DFT results

Within SevenNet-0 (machine-learned potential), a neutral Zr monovacancy (V_{Zr}) in Zr6NO (#163) (32-atom simulation cell, with respect to the elemental phases) is found to have a defect formation energy of 2.06 eV.